compound	space group	functional	calculated band gap [eV]
rock-salt MgS	#225	PBEsol	2.73
Mn2GeS4	I-42m	PBEsol	0.88